*MoO2Br2 → *MoOBr2 + *O on Mo(110) predosed with silicon to 10.7 atoms nm⁻², slab area 1.12 × 10⁻¹⁴ cm² per cell by optB88-vdW//rev-vdW-DF2 (remark: the same calculation in rev-vdW-DF2 missed its lab check on clean surfaces' barriers; the barrier may be far too high, as the path may not begin at the reactant's lowest pose; only an estimate, as no saddle converged) -> apparent activation barrier, referenced to the gas-phase reactant -1.49 eV, coverage-induced shift of the transition-state energy from its clean-surface value, both relative to the gas phase 3.54 eV
surface reaction N2H4(ads) → NH2NH(ads) + H(ads) on Ru(0001) precovered with 1.3 ethylcyclopentadienyl groups per nm², slab area 1.59 × 10⁻¹⁴ cm² per cell by optB88-vdW//rev-vdW-DF2 (remark: the same calculation in rev-vdW-DF2 missed its lab check on clean surfaces' barriers; any barrier to entering the layer is left out) -> apparent activation barrier, referenced to the gas-phase reactant -0.52 eV